Computed values

Within r2SCAN, a nearest-neighbor Ta_Mo–Va_S pair in 2H-molybdenum disulfide is found to have a (2-/1-) defect level above the top of the valence band of 1.14 eV.